A C atom (in a molecule with no bond to the surface; bonded to 3 H and C; one of 4 alike) of intact adsorbed Si(OEt)4 on hydroxyl-terminated α-Al$_2$O$_3$(0001) at a bridging OH coverage of 15.3 nm⁻² (coverage 0.73 per nm²) was studied in r²SCAN+rVV10, where its C–H bond length equals 1.09 Å, its carbon–carbon bond length equals 1.51 Å and its height along the surface normal, measured from the adsorbate-free slab's topmost heavy atom equals 3.2 Å.
One impact of a neutral 25 eV Kr atom on clean Ru(0001) surface (incident along the normal, on a line that passes 0.77 Å from Ru at the top and 1.30 Å from Ru 2.0 Å below the top, slab at 0 K, depths below the host's highest atom, negative above it) was studied in r²SCAN molecular dynamics (remark: one trajectory, not a mean), where its E$_{kin}$ of the slab at 53.8 fs equals 11.28 eV, its E$_{kin}$ of the slab at 78 fs equals 11.52 eV, its E$_{kin}$ of the slab at 97.4 fs equals 7.73 eV, its E$_{kin}$ of the slab at 117.1 fs equals 5.69 eV, its E$_{kin}$ of the slab at 155.4 fs equals 5.60 eV and its E$_{kin}$ of the slab at 174.5 fs equals 5.97 eV.
Within HSE06, Nb on Hf's site next to Sr on Hf's site in monoclinic HfO2 in P21/c (in its lowest form at each charge) (remark: the supercell may bias an open shell's anisotropy; not checked against measurements) is found to have a P$_{min}$ (q = -2, E$_F$ at VBM), lowest principal value of the elastic dipole tensor P$_{ij}$ (P > 0 for expansion) of 8.9 eV, a middle of the three eigenvalues of the elastic dipole P, charge state q = -2, Fermi level pinned at the VBM, P > 0 for expansion of 15.3 eV and a maximum eigenvalue of the elastic dipole tensor P$_{ij}$ for q = -2 and E$_F$ = E$_{VBM}$ (positive = expansive) of 23.4 eV.
Within PBEsol on rescaled r²SCAN geometries, a free-standing (010) nanofilm (thickness 1.24 nm) of orthorhombic TiSi$_2$ (titanium disilicide) in No. 70 (with a the shortest axis and c the longest, 18 atomic layers, both faces Si-terminated and cut 0.72 Å above the next Ti layer, with 4.9 F atoms/nm² adsorbed in an ordered layer on the top face) (remark: this method missed its lab check on elements' work functions) is found to have a mean work function φ (upper and lower surfaces) of 5.11 eV.
(111) cleavage with Se replacing Si atoms at the fracture plane in cubic CoSi$_2$ (cobalt disilicide) in No. 225 (fluorite-type structure, 2.05 Se per nm² or 1 per 4 primitive cells of the plane, neutral cell, cut between atomic planes 1.53 Å apart, with Si outermost on both sides) was studied in r2SCAN, where its cleavage stress σ at an opening of 0.25 Å (unrelaxed) equals 22.6 GPa, its cleavage stress σ at an opening of 0.45 Å (unrelaxed) equals 25.4 GPa, its cleavage stress σ at an opening of 0.65 Å (unrelaxed) equals 23.3 GPa, its cleavage stress σ at an opening of 0.9 Å (unrelaxed) equals 17.7 GPa, its cleavage stress σ at an opening of 1.4 Å (unrelaxed) equals 6.02 GPa and its cleavage stress σ at an opening of 2.2 Å (unrelaxed) equals 1.62 GPa.
an m-ZrO$_2$ ($\bar{1}$11) slab in vacuum (P21/c, 3 cation layers) (with 4 H2O taken up on each face per 44 Å² cell) was studied in r²SCAN+rVV10 (remark: the same calculation in HSE06 missed its lab check; some molecules are loosely bound and turn easily; sensitive to the arrangement of H; the k-mesh can miss a band edge), where its bulk-referenced ionization potential on the side with the higher vacuum level equals 5.64 eV.
Within rev-vdW-DF2, Al(C2H5)Cp adsorbed on Al/Cu-terminated η2-CuAl(001) (axes b < c < a) (remark: this method missed its lab check) is found to have an energy of formation from Al(s), CH$_4$(g) and H$_2$(g) of 6.16 eV.
CH$_2$CCHC* → CH$_2$C* + CHC* on Ir(111) precovered with 3.9 O atoms/nm² (1.03 nm² cell) was studied in harmonic transition-state theory on RPBE//rev-vdW-DF2, where its log10 k$_{fwd}$ (s⁻¹) at 200 °C equals -0.9, its log10 k$_{fwd}$ (s⁻¹) at 300 °C equals 1.7, its log10 k$_{fwd}$ (s⁻¹) at 400 °C equals 3.5 and its 300 °C reverse rate constant per site at unit coverages, log10(k/s⁻¹) equals 4.4.
Within rev-vdW-DF2, the band of the Si-O stretch of OH bonded to Si (mixed with the bend of OH bonded to Si; motion of the slab's own bonds; the higher in wavenumber of 2 such; one mode per cell) at the reacting site before the step O-SiMe3* + SiH(NMe2)3 → O-SiH(NMe2)2* + SiMe3(NMe2) (earlier: SiMe3(NMe2) binds at O-H and loses NMe2 as HNMe2) on alpha-cristobalite SiO$_2$ (101) surface carrying 4.9 × 10¹⁴ single silanols/cm² (1.6 nm² cell) is found to have an avg. bond length (stretching bonds) of 1.645 Å.
The $\mathrm{S_{N}}$-$\mathrm{C_{N}}$ associate in 2H-aluminum nitride (in its lowest form at each charge) was studied in r2SCAN (remark: not checked against measurements), where its P$_{min}$ (q = +1, E$_F$ at VBM), lowest principal value of the elastic dipole tensor P$_{ij}$ (P > 0 for expansion) equals 16.5 eV, its middle of the three eigenvalues of the elastic dipole P, charge state q = +1, Fermi level pinned at the VBM, P > 0 for expansion equals 20.2 eV and its maximum eigenvalue of the elastic dipole tensor P$_{ij}$ for q = +1 and E$_F$ = E$_{VBM}$ (positive = expansive) equals 25.0 eV.
a Si adatom on Ag(110) was studied in transition-state theory on r²SCAN+rVV10 (remark: this method missed its lab check on barriers), where its Γ$_{hop}$ per path in the easiest direction at 25 °C equals 3.4e+07 s⁻¹, its Γ$_{hop}$ per path in the easiest direction at 100 °C equals 3.5e+08 s⁻¹, its Γ$_{hop}$ per path in the easiest direction at 250 °C equals 4.9e+09 s⁻¹ and its Γ$_{hop}$ per path in the easiest direction at 400 °C equals 2.1e+10 s⁻¹.
WC in P-6m2 (WC-type structure, in shear on (10-11) along [-12-10], other stresses relaxed) was studied in r2SCAN, where its shear-induced dilatation at 19.7% shear strain equals 2.3 %, its shear-induced dilatation at 21% shear strain equals 2.6 %, its shear-induced dilatation at 22.8% shear strain equals 3.3 % and its shear-induced dilatation at 24.5% shear strain equals 3.9 %.